Computed values

ZnTe (F-43m) with Al on 3.12% of the Zn sites (5.6×10²⁰ cm⁻³) (periodic array of neutral dopants, at the undoped r2SCAN+rVV10 lattice, no spin-orbit coupling) was studied in TASK on r2SCAN geometries (remark: not checked against measurements; the sampled k-points may miss some valleys), where its EF − EC equals 0.462 eV.

BP (F-43m) with Sn on 6.25% of the B sites (2.7×10²¹ cm⁻³) (periodic array of neutral dopants, at the undoped r2SCAN lattice, no spin-orbit coupling) was studied in LAK on r2SCAN geometries (remark: not checked against measurements; the Fermi level is uncertain), where its EF − EC equals 0.481 eV.

R3m InGaZnO₄ with 11.1% of the Zn atoms replaced by P (1.4×10²¹ cm⁻³) (Ga and Zn ordered into separate layers, periodic C1h impurity centers in the neutral charge state, lattice vectors from r2SCAN before doping, SOC off) was studied in LAK on r2SCAN geometries (remark: not checked against measurements; the host is distorted throughout the cell; another form is close in energy, and other methods may prefer it), where its EF − E_CBM of the pure host at equal electron concentration with a homogeneous compensating background charge equals 1.312 eV.

Within LAK on r2SCAN geometries, Pmc21 MgZnO₂ doped with 2.6×10^21 cm^-3 H on O sites (6.25% substitution) (ordered alloy, periodic array of neutral dopants, site beside 2 Mg and 2 Zn, at the undoped r2SCAN lattice, site symmetry m, no spin-orbit coupling) (remark: not checked against measurements; another form is close in energy, and other methods may prefer it; the Fermi level is uncertain) is found to have an EF − EC of 1.050 eV.

the P-4m2 phase of Si₃Ge with bismuth substituted for 0.521% of its silicon atoms (1.9×10²⁰ dopants per cm³) (ordered alloy, periodic neutral dopants, 2Si+2Ge neighbor site, undoped r2SCAN lattice parameters, site sym. mm2, w/o SOC) was studied in r²SCAN (remark: not checked against measurements; another form is close in energy, and other methods may prefer it), where its electron Fermi energy (EF − Ec) from the unperturbed host band structure at the same carrier concentration equals 0.226 eV and its N(EF) of the undoped host with rigid bands filled to the same electron concentration equals 2.1e+21 per eV per cm³.

Within LAK on r2SCAN geometries, Ge-doped BP (F-43m, 6.7×10²⁰ cm⁻³, 1.56% of B sites substituted) (periodic dopants in charge state q = 0, undoped lattice parameters from r2SCAN, w/o SOC) (remark: not checked against measurements) is found to have an EF − E_CBM of the pure host at equal electron concentration with a homogeneous compensating background charge of 0.188 eV.

Within LAK on r2SCAN geometries, cubic SrTiO₃ (Pm-3m) containing 6.2×10²⁰ cm⁻³ substitutional H on O sites (1.23% site fraction) (periodic dopants in charge state q = 0, undoped lattice parameters from r2SCAN, w/o SOC) (remark: not checked against measurements) is found to have an EF − E_CBM of the pure host at equal electron concentration with a homogeneous compensating background charge of 0.109 eV.

substitutionally Al-doped w-CdS (P6₃mc), Al_Cd at 1.39% site fraction of the Cd sublattice, 2.8×10²⁰ cm⁻³ (neutral dopant repeated periodically, cell clamped at the dopant-free r2SCAN+rVV10 lattice, SO coupling ignored) was studied in LAK on r2SCAN geometries (remark: not checked against measurements), where its EF − E_CBM of the pure host at equal electron concentration with a homogeneous compensating background charge equals 0.625 eV.